Task: estimate the r2SCAN+rVV10 shifted to the HSE06 gap result for Rb2PbHfTe4 (P2/m).
Answer: computed onset above band gap 0.37 eV, onset of direct absorption at 10 per μm 2.08 eV, direct absorption at 589 nm 13 per μm and efficiency of an ideal solar cell 0.5 μm thick by direct absorption 21.0 %

Q: What does r2SCAN+rVV10 give for CsSrTmBr6 (P312)?
A: The distance to the next valence band is 0.00 eV.